Calculated properties

rigid-ion Morse (force field) gives SnSi2O6 (C222) (+3% biaxial strain in the (100) plane, other dimensions held) a strain energy E_s of 21.69 meV atom⁻¹ and an average of the two in-plane principal stresses (tension taken as positive) of 6.614 GPa.

GFN1-xTB (tight binding) gives In5Al3P7As (Cm) (+3% biaxial strain in the (001) plane, other dimensions held) a strain energy E_s of 19.10 meV atom⁻¹ and an average of the two in-plane principal stresses (tension taken as positive) of 3.916 GPa.

CHGNet 0.3.0 (machine-learned potential) predicts that PdNiGe2 (P21/m) (+3% biaxial strain in the (010) plane, other dimensions held) has a strain energy E_s of 12.57 meV atom⁻¹ and an average of the two in-plane principal stresses (tension taken as positive) of 4.898 GPa.

DFT-PBEsol gives Li7VAs4 (C2/c) (+1.2% shear strain between [100] and [010]) a strain energy E_s of 0.213 meV atom⁻¹ and a σ_shear of 0.323 GPa.

PET-MAD-S 1.6+D3(BJ) (machine-learned potential) gives Ba2HfZrO6 (P4/mmm) (+2.25% uniaxial strain along [001], other dimensions held) a strain energy E_s of 7.022 meV atom⁻¹ and a uniaxial normal stress (compression negative) of 6.559 GPa.

PET-MAD-S 1.6 (machine-learned potential) predicts that In3Al3PAs5 (Cm) (-3% uniaxial strain along [001]) has a strain energy E_s of 6.440 meV atom⁻¹ and a uniaxial normal stress (compression negative) of -2.776 GPa.

SevenNet-0 (machine-learned potential) gives InGa2PBi2 (I-4m2) (-1% uniaxial strain along [100]) a strain energy E_s of 0.103 meV atom⁻¹ and a uniaxial normal stress (compression negative) of -0.108 GPa.

PET-OMat-S (machine-learned potential) gives a two-dimensional crystal of TiGePTe2 (-2% biaxial strain in its plane) a strain energy E_s of 4.895 meV atom⁻¹ and an average in-plane stress σ_2D (+ tensile, − compressive) of -1.610 N/m.

DFT-PBE predicts that cubic Ag2O (-1.6% biaxial strain in the (001) plane) has a strain energy E_s of 0.326 meV atom⁻¹ and an average of the two in-plane principal stresses (tension taken as positive) of -0.188 GPa.

DFT-PBEsol predicts that In3Ga2As5 (R3m) (+1.6% biaxial strain in the (11-20) plane) has a strain energy E_s of 4.626 meV atom⁻¹ and an average of the two in-plane principal stresses (tension taken as positive) of 1.824 GPa.

MACE-MPA-0+D3(BJ) (machine-learned potential) gives SrSnO3 (P4/mbm) (-2.25% biaxial strain in the (001) plane, other dimensions held) a strain energy E_s of 15.21 meV atom⁻¹ and an average of the two in-plane principal stresses (tension taken as positive) of -8.603 GPa.

PBEsol+D3(BJ) gives KLuS2 (R-3m) (+3% biaxial strain in the (10-10) plane, other dimensions held) a strain energy E_s of 16.43 meV atom⁻¹ and an average of the two in-plane principal stresses (tension taken as positive) of 3.544 GPa.

GFN1-xTB (tight binding) predicts that HfGeSi4N8 (Pm) (+2.25% uniaxial strain along [010]) has a strain energy E_s of 5.022 meV atom⁻¹ and a uniaxial normal stress (compression negative) of 5.729 GPa.

PET-OMAD-S (machine-learned potential) gives defect chalcopyrite ZnIn2Se4 (+0.75% biaxial strain in the (001) plane) a strain energy E_s of 0.425 meV atom⁻¹ and an average of the two in-plane principal stresses (tension taken as positive) of 0.342 GPa.

DFT-PBEsol predicts that RbNaH2O2 (Pm) (-1% uniaxial strain along [001]) has a strain energy E_s of 0.254 meV atom⁻¹ and a uniaxial normal stress (compression negative) of -0.303 GPa.

DFT-PBE gives Al2AsSb (R3m) (+3% uniaxial strain along [11-20]) a strain energy E_s of 6.069 meV atom⁻¹ and a uniaxial normal stress (compression negative) of 2.402 GPa.

DFT-PBE gives Mg3PAs (Cmme) (-2% biaxial strain in the (100) plane) a strain energy E_s of 7.114 meV atom⁻¹ and an average of the two in-plane principal stresses (tension taken as positive) of -2.553 GPa.

PET-MAD-S 1.6 (machine-learned potential) predicts that a sheet of Hf2ZrS6 (+1.5% biaxial strain in its plane) has a strain energy E_s of 4.751 meV atom⁻¹ and an average in-plane stress σ_2D (+ tensile, − compressive) of 1.271 N/m.

DFT-PBE gives Pb2Sn4S3Se3 (P2/m) (+1.6% biaxial strain in the (001) plane, other dimensions held) a strain energy E_s of 4.738 meV atom⁻¹ and an average of the two in-plane principal stresses (tension taken as positive) of 1.695 GPa.

WC predicts that a sheet of HfZrTiSe6 (+1.5% biaxial strain in its plane) has a strain energy E_s of 3.395 meV atom⁻¹ and an average in-plane stress σ_2D (+ tensile, − compressive) of 1.188 N/m.

SevenNet-l3i5 (machine-learned potential) gives InGa2AlO6 (Cm) (+1.6% biaxial strain in the (001) plane, other dimensions held) a strain energy E_s of 5.547 meV atom⁻¹ and an average of the two in-plane principal stresses (tension taken as positive) of 4.676 GPa.

PET-MAD-S 1.6 (machine-learned potential) predicts that Rb2CaH4 (I4/mmm) (-2% biaxial strain in the (110) plane) has a strain energy E_s of 2.266 meV atom⁻¹ and an average of the two in-plane principal stresses (tension taken as positive) of -0.894 GPa.

DFT-PBE predicts that BaPbHf2O6 (P4/mmm) (-0.8% biaxial strain in the (001) plane) has a strain energy E_s of 2.065 meV atom⁻¹ and an average of the two in-plane principal stresses (tension taken as positive) of -2.903 GPa.

MACE-MPA-0 (machine-learned potential) predicts that HfZr3O8 (Pmm2) (-2.4% uniaxial strain along [010]) has a strain energy E_s of 3.595 meV atom⁻¹ and a uniaxial normal stress (compression negative) of -4.186 GPa.